Computed values

- interstitial hydrogen close to the interface between Al$_2$SiO$_5$ and GaN(0001), 2.4 Å into the GaN from interface 2, the N face, (000-1), of GaN against Al2SiO5, bonded to 1 Ga + 1 N at charge +1, bonded to 2 Ga at charge -1: TASK (remark: one site in one model; shallow levels aren't counted) energetically favoured charge state with E$_F$ at the top of the GaN valence band 1 e, lowest-energy charge state with the Fermi level at the GaN CBM -1 e